{"formula": "reaction Ru(EtCp)2* → Ru(cyclo[C(CHCH3)CHCHCHCH])(EtCp)* + H* on Ru(0001) precovered with 10.1 H per nm²", "case": "slab cell with a surface area of 1.59 nm²", "xc": "harmonic transition-state theory on r²SCAN+rVV10//rev-vdW-DF2", "remark": "the same calculation in rev-vdW-DF2 missed its lab check on clean surfaces' barriers; the search may have missed a lower arrangement of the layer; may be too fast, as any rise to the separated fragments isn't counted", "log10 kf(200 °C) in s⁻¹": 9.2, "log10 kf(300 °C) in s⁻¹": 9.9, "log10 kf(400 °C) in s⁻¹": 10.4}
{"formula": "reaction of adsorbed cyclo[C(CCH)CHCHCHCHCH] with adsorbed O to adsorbed cyclo[C(CCH)CCHCHCHCH] and OH on Mo(110)", "xc": "harmonic transition-state theory on RPBE//rev-vdW-DF2", "log10 of the forward rate constant in s⁻¹ at 200 °C, per site at unit coverages": -5.4, "log10 of the forward rate constant in s⁻¹ at 300 °C, per site at unit coverages": -2.2, "log10 of the forward rate constant in s⁻¹ at 400 °C, per site at unit coverages": 0.1, "300 °C reverse rate constant per site at unit coverages, log10(k/s⁻¹)": 9.0}